DFT results

| compound | space group | method | energy of formation [eV/atom] |
|---|---|---|---|
| tetragonal Cu8Ge | I4/mmm | r²SCAN+rVV10 | 0.00 |